Calculated properties

Si2CN4 (Aea2), Cl on N's site, on the 8b site with 1 C neighbours at a mean 1.21 Å by DD-RSH-CAM => Cl–C nearest-neighbour bond length for charge +2 1.56 Å, magnitude of the Cl displacement from its lattice site for defect charge +2 1.59 Å, Cl–Si nearest-neighbour bond length for charge 0 2.02 Å, magnitude of the Cl displacement from its lattice site for defect charge 0 0.62 Å
zinc-blende SiC, Cl_i by r²SCAN => Cl–C nearest-neighbour bond length for charge +1 1.67 Å, Cl–C nearest-neighbour bond length for charge 0 1.68 Å